{"formula": "Sc3SnCN", "sg": "P-3m1", "xc": "r²SCAN", "net magnetic moment μ [μB/atom]": 0.03}
{"formula": "Sc6Co2Ni", "sg": "Immm, #71", "xc": "r²SCAN", "net magnetic moment μ [μB/atom]": 0.00}
{"formula": "La3NiGaS7", "sg": "P6_3, #173", "xc": "r²SCAN", "net magnetic moment μ [μB/atom]": 0.00}
{"formula": "CsCuCl3 (cesium copper trichloride)", "sg": "C2/c, #15", "xc": "r²SCAN+U+rVV10", "net magnetic moment μ [μB/atom]": 0.00}
{"formula": "C12H18N4O6U", "sg": "P-1, #2", "xc": "r²SCAN+rVV10", "net magnetic moment μ [μB/atom]": 0.00}
{"formula": "MnHfTe4", "sg": "P2/m, #10", "xc": "r²SCAN+rVV10", "net magnetic moment μ [μB/atom]": 0.54}
{"formula": "Tl3Cd2MnCl9", "sg": "P-3m1", "xc": "r²SCAN+U+rVV10", "net magnetic moment μ [μB/atom]": 0.00}
{"formula": "U2Ru3Be", "sg": "R-3m, #166", "xc": "r²SCAN", "net magnetic moment μ [μB/atom]": 0.39}